NaEr(SO4)2 (No. 11)
functional: r2SCAN
r.m.s. amplitude of vibration of sodium parallel to the a axis at 298 K: 0.142 Å
√⟨u_b²⟩ of Na at 298 K: 0.099 Å
u_rms of Na along c at 298 K: 0.179 Å
r.m.s. amplitude of vibration of erbium parallel to the a axis at 298 K: 0.085 Å
√⟨u_b²⟩ of Er at 298 K: 0.077 Å
u_rms of Er along c at 298 K: 0.090 Å

BeSeO3·H2O (No. 19)
functional: r2SCAN
r.m.s. amplitude of vibration of beryllium parallel to the a axis at 298 K: 0.113 Å
√⟨u_b²⟩ of Be at 298 K: 0.093 Å
u_rms of Be along c at 298 K: 0.093 Å
r.m.s. amplitude of vibration of hydrogen parallel to the a axis at 298 K: 0.171 Å
√⟨u_b²⟩ of H at 298 K: 0.144 Å
u_rms of H along c at 298 K: 0.165 Å

lanthanum tetraphosphate (No. 15)
functional: r2SCAN
r.m.s. amplitude of vibration of lanthanum parallel to the a axis at 298 K: 0.078 Å
√⟨u_b²⟩ of La at 298 K: 0.075 Å
u_rms of La along c at 298 K: 0.073 Å
r.m.s. amplitude of vibration of phosphorus parallel to the a axis at 298 K: 0.079 Å
√⟨u_b²⟩ of P at 298 K: 0.082 Å
u_rms of P along c at 298 K: 0.075 Å

CuRhSiS4 (No. 74)
functional: r2SCAN
r.m.s. amplitude of vibration of silicon parallel to the a axis at 298 K: 0.070 Å
√⟨u_b²⟩ of Si at 298 K: 0.078 Å
u_rms of Si along c at 298 K: 0.066 Å
r.m.s. amplitude of vibration of sulfur parallel to the a axis at 298 K: 0.068 Å
√⟨u_b²⟩ of S at 298 K: 0.068 Å
u_rms of S along c at 298 K: 0.066 Å

La2InSbO7 (Imma)
functional: r2SCAN
r.m.s. amplitude of vibration of lanthanum parallel to the a axis at 298 K: 0.075 Å
√⟨u_b²⟩ of La at 298 K: 0.071 Å
u_rms of La along c at 298 K: 0.074 Å
r.m.s. amplitude of vibration of indium parallel to the a axis at 298 K: 0.063 Å
√⟨u_b²⟩ of In at 298 K: 0.061 Å
u_rms of In along c at 298 K: 0.062 Å

magnesium iron aluminum oxide MgFeAlO4 (No. 91)
functional: r2SCAN+U
u_rms of O along c at 298 K: 0.066 Å
rms displacement of O perpendicular to c at 298 K: 0.066 Å

Na5Nd4Si4O16F (No. 82)
functional: r2SCAN
u_rms of Na along c at 298 K: 0.168 Å
rms displacement of Na perpendicular to c at 298 K: 0.126 Å
u_rms of Nd along c at 298 K: 0.077 Å
rms displacement of Nd perpendicular to c at 298 K: 0.068 Å
u_rms of Si along c at 298 K: 0.066 Å
rms displacement of Si perpendicular to c at 298 K: 0.074 Å

α-calcium silicon nitride
functional: r2SCAN
r.m.s. amplitude of vibration of nitrogen parallel to the a axis at 298 K: 0.087 Å
√⟨u_b²⟩ of N at 298 K: 0.086 Å
u_rms of N along c at 298 K: 0.071 Å

ScPtZn intermetallic (No. 63)
functional: r2SCAN
r.m.s. amplitude of vibration of scandium parallel to the a axis at 298 K: 0.081 Å
√⟨u_b²⟩ of Sc at 298 K: 0.076 Å
u_rms of Sc along c at 298 K: 0.077 Å
r.m.s. amplitude of vibration of platinum parallel to the a axis at 298 K: 0.070 Å
√⟨u_b²⟩ of Pt at 298 K: 0.080 Å
u_rms of Pt along c at 298 K: 0.078 Å

barium aluminum hydride Ba2AlH7 (No. 15)
functional: r2SCAN
r.m.s. amplitude of vibration of barium parallel to the a axis at 298 K: 0.100 Å
√⟨u_b²⟩ of Ba at 298 K: 0.109 Å
u_rms of Ba along c at 298 K: 0.107 Å
r.m.s. amplitude of vibration of aluminum parallel to the a axis at 298 K: 0.096 Å
√⟨u_b²⟩ of Al at 298 K: 0.106 Å
u_rms of Al along c at 298 K: 0.105 Å

Lu2GeO5 (No. 15)
functional: r2SCAN
r.m.s. amplitude of vibration of lutetium parallel to the a axis at 298 K: 0.068 Å
√⟨u_b²⟩ of Lu at 298 K: 0.073 Å
u_rms of Lu along c at 298 K: 0.068 Å
r.m.s. amplitude of vibration of germanium parallel to the a axis at 298 K: 0.063 Å
√⟨u_b²⟩ of Ge at 298 K: 0.065 Å
u_rms of Ge along c at 298 K: 0.073 Å

K2NiF4-type K2FeF4
functional: r2SCAN+U
u_rms of K along c at 298 K: 0.110 Å
rms displacement of K perpendicular to c at 298 K: 0.152 Å
u_rms of Fe along c at 298 K: 0.101 Å
rms displacement of Fe perpendicular to c at 298 K: 0.085 Å
u_rms of F along c at 298 K: 0.145 Å
rms displacement of F perpendicular to c at 298 K: 0.161 Å